Task: estimate the GGA-PBE result for a two-dimensional crystal of HAlO₂ (remark: doubtful: the differences between the cells may be largely numerical noise or rounding).
Answer: mean electron effective mass 0.67 electron masses

Q: What does r²SCAN give for TiSi₃O₈ (P3m1) ((101̄0)-plane biaxial strain: +4.5%) (remark: doubtful)?
A: The mean electron effective mass is 6.18 electron masses.

Task: estimate the GGA-PBEsol result for Y₂GaBN₄ (Pm).
Answer: mean electron effective mass 0.99 electron masses

Q: What does r²SCAN give for a two-dimensional crystal of InS (indium sulfide)?
A: The mean electron effective mass is 0.38 electron masses.

Task: estimate the r²SCAN result for beta-Sn₃N₄ (P6₃/m).
Answer: mean electron effective mass 0.11 electron masses

Q: What does GGA-PBE give for Sc3Ga2AlN6 (P3m1) (+1.5% biaxial strain in the (0001) plane)?
A: The mean electron effective mass is 0.26 electron masses.

Task: estimate the r2SCAN+D4 result for orthorhombic SiS₂ ((001)-plane biaxial strain: +2.4%).
Answer: mean electron effective mass 0.88 electron masses

Task: estimate the GGA-PBEsol result for a sheet of InGaS2.
Answer: mean electron effective mass 0.21 electron masses

Q: What does GGA-PBEsol give for Na₂PtH₄ (sodium platinum hydride) (I4/mmm) ((100)-plane biaxial strain: -3%)?
A: The mean electron effective mass is 0.54 electron masses.

Task: estimate the r2SCAN+D3(BJ) result for Ga₃InSe₃S (P3m1) ((0001) in-plane biaxial strain of +2%, no out-of-plane cell relaxation).
Answer: mean electron effective mass 0.17 electron masses

Task: estimate the GGA-PBE result for GaBPSb (R3m).
Answer: mean electron effective mass 0.31 electron masses

Q: What does GLLB-SC give for Tl₃AsS₃ (R3m) ([0001]–[112̄0] shear strain: +6.75%)?
A: The mean electron effective mass is 0.38 electron masses.

Task: estimate the r²SCAN result for Mg2Cd6S3Se5 (Cm) (+2% biaxial strain in the (001) plane, other dimensions held).
Answer: mean electron effective mass 0.15 electron masses

Task: estimate the GGA-PBEsol result for Te2P2O9 (Cc).
Answer: mean electron effective mass 2.32 electron masses

Task: estimate the TASK result for Mo₃WS₆Se₂ (Cm) (under 6 GPa pressure) (remark: doubtful).
Answer: mean electron effective mass 0.51 electron masses

Q: What does DFT-LDA give for Sn₂ZrGeSi₂N₈ (Pm) (uniaxially strained by -4.5% along [001], zero transverse strain)?
A: The mean electron effective mass is 0.32 electron masses.

Q: What does PBEsol+D3 give for CaCdI₄ (calcium cadmium iodide) (C2/m)?
A: The mean electron effective mass is 0.51 electron masses.

Task: estimate the rev-vdW-DF2 result for a two-dimensional crystal of GeO (remark: doubtful: it relaxed to a cell whose proportions differ from the given one's by over 8%).
Answer: mean electron effective mass 0.66 electron masses

Task: estimate the r²SCAN result for Cd5MgS5Se (P31m).
Answer: mean electron effective mass 0.18 electron masses

Q: What does GGA-PBE give for NbLi₂AsO₆ (R3)?
A: The mean electron effective mass is 1.08 electron masses.

Task: estimate the GGA-PBEsol result for Mg₃CdZn₂O₆ (magnesium cadmium zinc oxide) (Cm) ((001)-plane biaxial strain: -1%).
Answer: mean electron effective mass 0.24 electron masses

Task: estimate the r²SCAN result for Au2ClBr (P3m1) (remark: doubtful: the gap is so narrow that the bands may be inverted).
Answer: mean electron effective mass 0.13 electron masses

Q: What does GGA-PBE give for Na₂CO₃ (P6₃/mmc) ((0001) in-plane biaxial strain of +4.5%, no out-of-plane cell relaxation)?
A: The mean electron effective mass is 0.61 electron masses.

Task: estimate the GGA-PBE result for Ta2O5 (Cmmm) (remark: doubtful).
Answer: mean electron effective mass 0.41 electron masses